Calculated properties

B2 MgAg (space group Pm-3m), (110) top surface, current along [001], single crystal with fully diffuse surfaces by r²SCAN + a Boltzmann size-effect model (remark: not checked against measurements; its bulk resistivity comes from a calculation that missed its lab check) → ρ(295 K) of a square wire, w = h = 5 nm 17.4 micro-ohm cm, ρ(295 K) of a square wire, w = h = 10 nm 10.7 micro-ohm cm, ρ(295 K) of a square wire, w = h = 20 nm 7.27 micro-ohm cm
bare TiSi2 (001) substrate (C54 phase), C atom (in C2H6In; bonded to 3 H and In, and to Ti of the surface) of reacted InMe3 (split into C2H6In (on Si and Ti) and CH3 (on Si)), surface concentration Γ = 0.64 nm⁻² by PBEsol ΔSCF on r²SCAN+rVV10 geometries (remark: not checked against measurements; the thin slab distorts; the surface is metastable, as it has a lower form; other products may be lower) → C 1s core-level shift relative to C bonded to 3 H and In in gas-phase InMe3, with the work function of the adsorbate-free surface added -1.60 eV
gas-phase dissociation GaH3(SMe2)⁻ (in loosely held pieces) → GaH3⁻ + Me2S by ωB97M-V//ωB97X-D3(BJ) (remark: not checked against measurements; the ion is at best metastable; a dipole-bound anion wouldn't show in this basis) → E_diss at 0 K 0.27 eV
zinc-blende SiGe (space group F-43m), interstitial Fe, an ordered alloy, charge 0, spin 1, about Td symmetry, nucleus: Si with 4 Ge at 2.40 Å, 8.2 Å from the atom with the most spin, mean of 24 alike by r²SCAN on HSE06 geometries → spin-up minus spin-down electron count in the atom's Voronoi cell -0.001 electrons
MgO, N replacing O, 0 charge state, S = 1/2, near-D3d symmetry by r²SCAN on HSE06 geometries → total spin-up minus spin-down population of the Mg atoms 0.06 electrons, total spin-up minus spin-down population of the N atoms 0.77 electrons, total spin-up minus spin-down population of the O atoms 0.17 electrons
bixbyite-phase Y2O3 (111) surface after fluorination (3.1 × 10¹⁴ bridging F atoms/cm²) by PBEsol ΔSCF on r²SCAN+rVV10 geometries (remark: its lab check passed, but had no case like this; its calibration, in a metal, may not carry over) → Y 3d5/2 core-electron binding energy (CEBE) in the slab interior at ~4 Å depth, referred to vacuum and anchored to one measured line 160.84 eV
amorphous gallium-zinc oxide (5:1 Ga:Zn), H atom (neighbours Ga at 1.57 Å (which has 3 O), Zn at 2.11 Å (4 O); nearest O at 2.51 and 2.59 Å) at an O vacancy holding two H (charge +2; as one H on metal and a hydroxyl; the missing O was bonded to 2 Ga and 2 Zn; nearest metals Ga at 1.8 Å, Zn at 2.2 Å, Ga at 2.3 Å, Zn at 2.5 Å and Ga at 3.2 Å) by LAK on r²SCAN geometries (remark: such values missed their lab check, which had only other elements; a learned potential made the glass) → ²H quadrupole coupling constant C_Q 0.071 MHz, quadrupolar asymmetry parameter η_Q 0.13
gas-phase reaction Al(CH3CH(CH3)O)(CH3)2 + SiH(NH2)3 → AlH(CH3CH(CH3)O)(CH3) + Si(CH3)(NH2)3, second reactant: a molecular model of a hydride on nitride; surface modeled: silicon nitride by ωB97X-D3(BJ) (remark: the pair has a much lower bound form, so the molecule may stay on the site instead) → ΔS of reaction at 1 bar and 298 K -16.2 J/(mol K), ZPE contribution to the enthalpy of reaction -1.5 kJ mol⁻¹
isolated neutral Be–Cd diatomic system, most stable electronic state found within the spin-unrestricted approach by scalar-relativistic ωB97M-V (remark: unlike r2SCAN's) → N↑ − N↓ at 1.6 Å separation 0.00, N↑ − N↓ at 1.8 Å separation 0.00
the gas-phase ion-pair formation e⁻ + TiCl(NH2)3 → Ti(NH2)3⁺ + Cl⁻ + e⁻ by r²SCAN-D4//ωB97X-D3(BJ) (remark: not checked against measurements) → thermochemical threshold at 0 K 7.34 eV
the gas-phase dissociative ionization e⁻ + As(OMe)2 → As(OMe)⁺ + OCH3 + 2 e⁻ by B2GP-PLYP-D3(BJ)//ωB97X-D3(BJ) (remark: not checked against measurements) → thermochemical threshold at 0 K 10.97 eV
Pt ad-cluster of 5 atoms on Ti(0001), minimum-energy configuration found, non-reacted with the surface by PBEsol (remark: the same calculation in r2SCAN+rVV10 missed its lab check; includes a change of the slab's own moment; the program warned about an electronic state; the slab's magnetism may be an artefact) → −E_form per atom of the adsorbed cluster, relative to isolated adatoms (positive = stable) -0.05 eV
bare copper(111), Co(CO)3(NO) adsorbed, 0.88 nm² supercell by RPBE//r²SCAN+rVV10 (remark: not checked against measurements) → adsorption energy of the intact molecule, negative when bound 1.15 eV
O-doped GaN (P63mc, 2.08% of N sites substituted, 9.2×10²⁰ cm⁻³), periodic neutral impurities, r2SCAN lattice of the undoped host, spin-orbit coupling neglected by r2SCAN (remark: the same calculation in HSE06 missed its lab check) → increase in the optical gap ΔE_g,opt (undoped host, rigid bands, equal electron density) 1.330 eV, electron optical mass (pristine host, rigid-band model, same carrier concentration) 0.420 mₑ, unscreened plasma energy of the undoped host in the rigid-band approximation at the same electron concentration 1.73 eV
the reaction Ru(C2H5)Cp(CO)2* → Ru(C2H5)Cp(CO)* + CO* on Ru(0001) precovered with 10.1 H per nm², 1.59 nm² cell by harmonic transition-state theory on rev-vdW-DF2 (remark: this method missed its lab check on clean surfaces' barriers; the search may have missed a lower arrangement of the layer; may be too fast, as any rise to the separated fragments isn't counted) → log10(k_f/s⁻¹) at 200 °C 11.0, log10(k_f/s⁻¹) at 300 °C 11.3, log10(k_f/s⁻¹) at 400 °C 11.5, log10 γ (reaction probability per gas-phase collision with the surface, no blocking by the layer, 300 °C) 0.0
Al at Hf's lattice site in an m-HfO2(001) stack between Ti3AlC(001) electrodes, interface 2, m-HfO2 side, 8.5 Å from the electrode's surface plane, site bonded to 7 O, 7.5×10¹³ /cm² by r2SCAN (remark: one site in one model; not checked against measurements) → formation energy at the electrode's Fermi level, against fcc Al and hcp Hf 1.71 eV
V_O filled by one H in amorphous In-Zn-O, In:Zn = 2:1, Fermi level at E_c, μ referenced to ½E[O2] and ½E[H2] by r2SCAN (remark: a learned potential made the glass; not checked against measurements) → standard deviation of the defect formation energy across sites (q = +1) 0.26 eV
initially unpassivated, dimerized silicon (100) in the buckled p(2×2) structure, after adsorbing 6.8 fluorine atoms per nm², 1.18 nm² surface cell by HSE06//r²SCAN+rVV10 (remark: r2SCAN+rVV10 missed its lab check on level shifts) → slab VBM vs. vacuum -7.08 eV, slab E_C relative to the vacuum level -5.41 eV
homogeneous gas reaction in which RhCl(CO) oxidatively adds H2O to afford RhH(OH)Cl(CO) by ωB97X-D3(BJ) → ΔS‡ for the triplet channel referenced to the isolated reactants (T = 298 K, p = 1 bar) -111.2 J/(mol K), change in zero-point energy on going from the free reactants to the triplet transition state -7.2 kJ mol⁻¹
amorphous SiO2 with 4.1 OH per nm², SiHCl3 adsorbed, 1.45 nm² cell by transition-state theory on HSE06-D3(BJ)//r²SCAN+rVV10 (remark: not checked against measurements; one patch of a glass that a learned potential made; the slab has a lower form) → activation energy for molecular desorption from the Arrhenius equation at 250 °C 0.67 eV, log10[k_des,mol (s⁻¹)] at 150 °C 8.0, log10[k_des,mol (s⁻¹)] at 250 °C 9.6, log10[k_des,mol (s⁻¹)] at 350 °C 10.6, log10[k_des,mol (s⁻¹)] at 450 °C 11.3
cubic Mo (space group Im-3m, #229), hop of a single Zn impurity into an adjacent Mo vacancy, 2.73 Å hop along (0.5, 0.5, 0.5) in fractional coordinates by PBEsol (remark: not checked against measurements) → energy barrier E_b 0.44 eV
ZrO2 in the tetragonal P42/nmc phase with 12.5% titanium substitution on the cation sublattice, epitaxial constraint: polar phase (001), biaxial strain 0%, orientation of lowest energy for this phase, 1 SQS, Zr28Ti4O64 by r2SCAN (remark: not checked against measurements; the tetragonal cell is distorted, and is tetragonal only on average) → shortest pseudocubic lattice parameter 5.030 Å, pseudocubic lattice parameter b_pc, with a_pc ≤ b_pc ≤ c_pc 5.088 Å, longest pseudocubic lattice constant 5.295 Å
fluorinated anatase TiO2(001), with 4.7 terminal F per nm² by PBEsol ΔSCF on r²SCAN+rVV10 geometries (remark: its lab check passed, but had no case like this; the real surface's full reconstruction is left out; its calibration, in a metal, may not carry over) → Ti 2p3/2 core-electron binding energy (CEBE) in the slab interior at ~5 Å depth, referred to vacuum and anchored to one measured line 463.87 eV
gaseous bis(acetylacetonato)palladium (Pd(acac)2), Pd atom (bonded to 4 O), molecule in isolation by r²SCAN ΔSCF on r²SCAN+rVV10 geometries (remark: its lab check passed, but lacked some of these elements; its calibration, in a metal, may not carry over; less sure for a transition metal in a compound) → palladium 3d5/2 ionisation energy referred to the vacuum level and calibrated against one measured line 343.31 eV